DFT results

compound, system, functional, remark, estimated kinetic energy of outward center-of-mass motion of escaped SiHF for a recoil of 6.557 eV [eV], estimated kinetic energy of outward center-of-mass motion of escaped SiHF for a recoil of 6.918 eV [eV]
"Si(110), with one H on each top Si atom, then modified (added HF: 0.8 per nm²)", "recoil ejection of SiHF from the surface, kick along the outward normal to the group SiHF as a whole, which has 2 Si-Si bonds to the surface and whose Si lies 1.45 Å below the highest atom, 1.25 nm² cell at 0 K", r2SCAN molecular dynamics, not checked against measurements, 0.13, 0.67